Simulation summary

According to r2SCAN, GaO3Sc in Pmn21 has a V/N of 11.1 Å³/atom.